Crystal	Space group	System	Method	Remark	γ_surf [J/m²]
LaNbPO	#129	(100)-oriented surface, slab thickness = 12.0 Å	hybrid DFT (HSE06)	doubtful: it includes the strain energy of another functional's geometry	1.4
Pd2NiF8	C2/m	(100) surface, 8.9 Å film	hybrid DFT (HSE06)	not the ground state; doubtful: it includes the strain energy of another functional's geometry	0.8
bialkali antimonide CsK2Sb	-	(110)-oriented surface, slab thickness = 6.0 Å	hybrid DFT (HSE06)	-	0.2
LiLuF4	I41/a	(101) surface, 9.2 Å film	DFT-PBEsol	doubtful: the cell's symmetry or starting geometry may have kept it from a lower structure	1.0
Ag8Ga	#139	(110)-oriented surface, slab thickness = 12.1 Å	r2SCAN+SOC	doubtful: it includes the strain energy of another functional's geometry	1.1
LiSnBr3	P21/m	(010) surface, 8.6 Å film	DFT (r2SCAN)	-	0.1
V3Cr4	R3m	(11-20) surface, 8.1 Å film	DFT-PBEsol	-	3.3
Cs4BeP2	#166	(11-20)-oriented surface, slab thickness = 9.0 Å	DFT-PBEsol	-	0.3
Ti2CrCo	#123	(110)-oriented surface, slab thickness = 4.2 Å	DFT-PBEsol	-	2.3
VWTaC3	#156	(11-20)-oriented surface, slab thickness = 4.6 Å	DFT (r2SCAN)	-	3.1
Fe3Ir	#59	(100)-oriented surface, slab thickness = 4.0 Å	HISS	doubtful: it includes the strain energy of another functional's geometry	0.9
SrGaTaO5	#15	(010)-oriented surface, slab thickness = 9.2 Å	hybrid DFT (HSE06)	-	2.3
SrO2	#15	(010)-oriented surface, slab thickness = 3.8 Å	r2SCAN+rVV10	-	1.0
HfWO4	P4/nmm	(100) surface, 7.1 Å film	DFT (r2SCAN)	doubtful: the cells may differ in a second way, such as a distortion that only some of them made, so their differences needn't come from the stated change	1.2
V4W3Cr	#123	(110)-oriented surface, slab thickness = 10.7 Å	WC	doubtful: it includes the strain energy of another functional's geometry	3.3
Rb2CaZn2Se4	#12	(010)-oriented surface, slab thickness = 4.1 Å	BEEF-vdW	doubtful: it includes the strain energy of another functional's geometry	0.3
Ba8Sr6Ir	#148	(11-20)-oriented surface, slab thickness = 11.4 Å	PET-OMAD-S (machine-learned potential)	-	0.2
SrSn2Se3	#26	(110)-oriented surface, slab thickness = 11.3 Å	DFT (r2SCAN)	-	0.3
LaAgF4	#123	(101)-oriented surface, slab thickness = 6.6 Å	SG4	doubtful: it includes the strain energy of another functional's geometry	0.3
CsUAuSe3	#63	(110)-oriented surface, slab thickness = 4.0 Å	MACE-MPA-0 (machine-learned potential)	-	0.4
Ba3LaAg4	#123	(110)-oriented surface, slab thickness = 8.3 Å	hybrid DFT (HSE06)	doubtful: it includes the strain energy of another functional's geometry	0.5
Ca2Pd6Ga	#12	(001)-oriented surface, slab thickness = 11.7 Å	DFT (LDA)	doubtful: it includes the strain energy of another functional's geometry	1.3
V4Mo5	C2/m	(110) surface, 11.2 Å film	DFT (r2SCAN)	-	3.2
LaGa4Al	#63	(110)-oriented surface, slab thickness = 8.6 Å	SevenNet-0 (machine-learned potential)	-	0.6
CsPO2H2	Pnma	(100) surface, 12.7 Å film	DFT-PBEsol	-	0.1
V2Ru	#63	(001)-oriented surface, slab thickness = 4.2 Å	DFT (r2SCAN)	-	2.8
orthorhombic ZnGeN2	#33	(010)-oriented surface, slab thickness = 12.8 Å	SevenNet-l3i5+D3(BJ) (machine-learned potential)	-	2.1
Cd4FeOSe4	#82	(100)-oriented surface, slab thickness = 9.1 Å	r2SCAN+rVV10	doubtful: it includes the strain energy of another functional's geometry	0.7
Ta4W5	#139	(101)-oriented surface, slab thickness = 12.1 Å	DFT-PBEsol	-	3.6
PtAu3	#47	(110)-oriented surface, slab thickness = 4.6 Å	DFT-PBEsol	-	1.2
Cd5ZnO6	C2/m	(010) surface, 4.9 Å film	SevenNet-0 (machine-learned potential)	-	1.1
Cd2ZnS2Te	#156	(11-20)-oriented surface, slab thickness = 6.2 Å	r2SCAN+D3(BJ)	-	0.4